Simulation summary

dielectric-dependent PBE0 gives amorphous SmYO3 on 4H-SiC (remark: a learned potential made the glass; 4f levels left out) a calculated dielectric film band gap (E$_g$) of 5.429 eV.
r²SCAN with HSE06 band edges predicts that MoPt2Si3 on SiGe(001) (remark: this method failed its lab check) has an n-type barrier height of 0.74 eV and a p-type barrier height of 0.29 eV.
r2SCAN meta-GGA predicts that Se in place of Si at the interface of PtSi(110) on Si(111) (0.65×10¹⁴ per cm²) (remark: an idealized interface; this method failed its lab check) has an energy of segregation from the silicon interior to the interface of -1.88 eV, a dopant energy at the interface relative to that in bulk PtSi of -2.42 eV and an electron Schottky barrier height shift, doped minus undoped of -0.06 eV.
r²SCAN+rVV10 with HSE06 band edges gives tetragonal copper dialuminide (110) deposited on hexagonal tungsten diselenide (0001) (remark: this method failed a lab check: a barrier's change between two metals on one substrate) an n-type barrier height of 0.67 eV and a p-type barrier height of 0.74 eV.
r2SCAN meta-GGA predicts that gallium antimonide with an a-B$_{0.9}$Ca$_{0.1}$O$_{1.45}$ overlayer (remark: a learned potential made the glass; this method failed its lab check) has a dielectric layer mass density of 1.731 g/cm³ and a high-frequency dielectric constant of the insulator of 2.032.
r²SCAN+rVV10 gives a film of orthorhombic dinickel germanide (100) on monoclinic zirconium triselenide (001) (remark: this method failed a lab check: work of separation) a work of separation of 1.18 J m-2.
r²SCAN+rVV10 with HSE06 band edges predicts that hexagonal SrP(10$\bar{1}$0) on tetragonal Rb$_2$HgO$_2$(001) has an E$_v$(SrP) - E$_v$(Rb$_2$HgO$_2$) of 3.07 eV and an E$_c$(SrP) - E$_c$(Rb$_2$HgO$_2$) of 0.81 eV.
r²SCAN+rVV10 predicts that monolayer germanium monohydride stacked on monolayer MoTeS (remark: unreliable, as it has next to no gap) has an E$_b$ of 10.25 meV/Å² and an interlayer spacing of 2.595 angstrom.
HSE06 + SOC predicts that the indium arsenide–In$_{0.375}$Al$_{0.4375}$Ga$_{0.1875}$Sb heterointerface, (001) orientation, at the in-plane lattice constant of InAs has an E$_c$(In$_{0.375}$Al$_{0.4375}$Ga$_{0.1875}$Sb) - E$_c$(InAs) of 1.264 eV, an E$_v$(InAs) - E$_v$(In$_{0.375}$Al$_{0.4375}$Ga$_{0.1875}$Sb) of -0.584 eV, a calculated bandgap of InAs of 0.300 eV and a calculated bandgap of In$_{0.375}$Al$_{0.4375}$Ga$_{0.1875}$Sb of 0.980 eV.
r²SCAN+rVV10 predicts that a film of tetragonal magnesium fluoride (110) on cubic cobalt disilicide (110) (remark: this method missed its lab check) has an ion-clamped dielectric constant of the film perpendicular to its plane of 1.96.
r²SCAN+rVV10 predicts that P63/mmc TaS2(0001) on Pm-3m ScAl3(111) has a work of separation of 1.75 J m-2, a minimum interfacial distance of 2.41 angstrom and a contact potential difference Φ(TaS$_2$) − Φ(ScAl$_3$) of 1.77 eV.
r²SCAN+rVV10 gives monolayer bismuth triiodide stacked on monolayer In2Se3-oct an E$_b$ of 10.63 meV/Å², an interlayer spacing of 3.596 angstrom and an interface dipole of -0.092 eV.